First-principles data

| formula | system | method | remark | surface stress component parallel to the 5.06 Å lattice vector (positive = tensile) [N/m] | surface stress τ transverse to the 5.06 Å unit-cell edge (τ > 0 tensile) [N/m] | absolute shear surface stress along the 5.06 Å lattice vector [N/m] |
|---|---|---|---|---|---|---|
| slab model of the orthorhombic Pca21 Hf0.5Zr0.5O2 (010) surface (free-standing, 6 cation layers) | polar axis c, Hf and Zr in alternate planes, with 2 HCl taken up on each face per 27 Å² cell | r2SCAN+rVV10 | not checked against measurements | -1.81 | -2.15 | 0.13 |
| a free-standing (001) film of 12 cation layers cut from polar orthorhombic (Pca21) ZrO2 | polar axis c, with 2 H2O taken up on each face and 1 × (H⁺ taken off on the positive face and H⁺ added on the negative face) per 27 Å² cell | r2SCAN+rVV10 | not checked against measurements | 0.51 | -0.82 | 1.04 |